First-principles data

[r2SCAN meta-GGA] Eu2H2ICl (P4mm, #99): VBM offset between the two spin channels = 2.92 eV, opposite-spin conduction band edge above the CBM = 0.52 eV
[r2SCAN+U] V4O3F9 (P1): VBM offset between the two spin channels = 0.40 eV, opposite-spin conduction band edge above the CBM = 0.43 eV
[r2SCAN meta-GGA] SnRhF6 (P-1, #2): VBM offset between the two spin channels = 0.26 eV, opposite-spin conduction band edge above the CBM = 0.48 eV
[r2SCAN+U] V(SO4)2 (P1): VBM offset between the two spin channels = 0.55 eV, opposite-spin conduction band edge above the CBM = 0.93 eV
[r2SCAN+U] NpRb4I7 (C2/m, #12): VBM offset between the two spin channels = 0.51 eV, opposite-spin conduction band edge above the CBM = 0.82 eV
[r2SCAN+rVV10] CrAgP2Se6 (C2, #5): VBM offset between the two spin channels = 0.07 eV, opposite-spin conduction band edge above the CBM = 0.69 eV
[r2SCAN+U] double perovskite MoLa2LiO6: VBM offset between the two spin channels = 1.76 eV, opposite-spin conduction band edge above the CBM = 0.46 eV
[r2SCAN+U] vanadyl difluoride (P1, #1): VBM offset between the two spin channels = 1.60 eV, opposite-spin conduction band edge above the CBM = 0.29 eV
[r2SCAN+U] URbCs2Cl6 (Pmmn, #59): VBM offset between the two spin channels = 3.43 eV, opposite-spin conduction band edge above the CBM = 0.04 eV
[r2SCAN+rVV10] C8H18MnN16O6 (P-1, #2): VBM offset between the two spin channels = 1.39 eV, opposite-spin conduction band edge above the CBM = 0.01 eV
[r2SCAN+U] NpPuO5 (C2/c): VBM offset between the two spin channels = 1.13 eV, opposite-spin conduction band edge above the CBM = 1.16 eV
[r2SCAN+U] CrRb2CsO4 (I-42m, #121): VBM offset between the two spin channels = 2.36 eV, opposite-spin conduction band edge above the CBM = 0.85 eV
[r2SCAN meta-GGA] Cu3F8 (P21/c): VBM offset between the two spin channels = 0.23 eV, opposite-spin conduction band edge above the CBM = 1.30 eV
[r2SCAN+U] Cr2FeCuO7 (P1, #1): VBM offset between the two spin channels = 1.09 eV, opposite-spin conduction band edge above the CBM = 1.24 eV
[r2SCAN meta-GGA] CuB2S4O16 (P-1): VBM offset between the two spin channels = 0.43 eV, opposite-spin conduction band edge above the CBM = 4.66 eV
[r2SCAN+rVV10] C14H20CuN4O12Zn (P-1, #2): VBM offset between the two spin channels = 0.51 eV, opposite-spin conduction band edge above the CBM = 0.00 eV